1. C in place of Ge or Si at the interface of Si0.5Ge0.5 on Si(110), 1.19×10¹⁴ per cm²: r²SCAN (remark: the alloy is an ordered stand-in) energy change on moving the impurity from the main interface site to the Si site in the bulk of Si₀.₅Ge₀.₅ 0.21 eV
2. W(110) on Ta2O5(110) (B-type pentoxide structure): r2SCAN+rVV10 with HSE06 band edges n-type Schottky barrier height 1.06 eV; vs measured: W on Ta2O5: Schottky barrier for electrons = 1 eV (PECVD film, 14 nm, Schottky emission I-V)
3. Pd (110) on top of Ta₅B₆ (010): r2SCAN+rVV10 minimum distance across the interface d_min 1.91 Å
4. 1L MoS₂ contacted by Ag (111): r2SCAN+rVV10 with HSE06 band edges (remark: this method failed a lab check: a barrier's change between two contacts, against spectra) n-type Schottky barrier height 0.312 eV, p-type Schottky barrier height 1.765 eV
5. Ni₃Si on Si (111), with Al segregated at the interface: r²SCAN γ_int 0.29 J/m^2
6. Sn in place of Si at the interface of CoSi2(110) on Si(110), 1.59×10¹⁴ per cm²: r²SCAN (remark: the contact is strongly strained; an idealized interface; this method failed its lab check) relative energy E_rel on an interior Si lattice site (main interface site taken as zero) 0.16 eV, ΔE vs. main interface site (Si site, atomic layer 5 of Si) 0.15 eV, energy difference ΔE (substitutional site in the 3rd Si atomic plane minus main interfacial site) 0.12 eV, energy difference ΔE (substitutional site in the 2nd Si atomic plane minus main interfacial site) 0.09 eV, site energy w.r.t. the main interface site (substitutional, 1st Si atomic layer) 0.00 eV, energy change on moving the impurity from the main interface site to the Si site in the bulk of CoSi₂ 1.08 eV
7. F_i at the SiO₂/Si₀.₇₅Ge₀.₂₅(001) heterointerface, 0.83×10¹⁴ cm⁻²: r²SCAN (remark: another sort of site lies lower; an idealized interface; this method failed its lab check) impurity segregation energy (interface minus bulk Si₀.₇₅Ge₀.₂₅) -1.35 eV
8. MgO (100) on top of TiC (100): r2SCAN+rVV10 (remark: this method missed its lab check) bulk static dielectric constant of the film material along the film normal 9.38, electronic contribution to the film material's bulk dielectric constant along the normal 3.01
9. ScCo on H-terminated diamond (001): r2SCAN with HSE06 band edges (remark: this method failed its lab check) n-type Schottky barrier height 4.30 eV, p-type Schottky barrier height 0.99 eV
10. hexagonal Si₃N₄ (11-20)/BaZnO₂ (10-10) junction: r2SCAN+rVV10 with HSE06 band edges barrier height for holes going from Si₃N₄ to BaZnO₂ -0.15 eV, barrier height for electrons going from BaZnO₂ to Si₃N₄ 1.66 eV
11. LaPd₃ (100) on top of orthorhombic SrZrO₃ (010): r2SCAN+rVV10 minimum distance across the interface d_min 2.54 Å, interface dipole potential 0.71 eV
12. P21/m HfS3(001) on Fm-3m PbTe(100): r2SCAN+rVV10 with HSE06 band edges barrier height for holes going from HfS₃ to PbTe -1.67 eV
13. MgSe/ZnₓCd₁₋ₓSe (x = 0.5625) heterojunction on InP(001): HSE06 + SOC barrier height for electrons going from MgSe to Zn₀.₅₆₂₅Cd₀.₄₃₇₅Se -0.881 eV, barrier height for holes going from MgSe to Zn₀.₅₆₂₅Cd₀.₄₃₇₅Se -0.867 eV, calculated energy gap of MgSe 3.524 eV, calculated energy gap of Zn₀.₅₆₂₅Cd₀.₄₃₇₅Se 1.776 eV
14. Cmcm TiSi2(001) on I-42d CuInSe2(110): r2SCAN+rVV10 (remark: this method failed a lab check: work of separation) ideal work of separation (W_sep) 1.13 J/m^2
15. Hf (0001) bonded to zircon-type HfSiO₄ (100): r2SCAN+rVV10 (remark: this method failed its lab check) separation work 1.83 J/m^2, metal–substrate work of adhesion Wa (not exceeding 2σ_metal) 1.83 J/m^2, contact angle 99 °
16. crystalline Zr3Hf on amorphous Al2O3: r2SCAN with HSE06 band edges (remark: a learned potential made the glass; doubtful) p-type Schottky barrier height 4.669 eV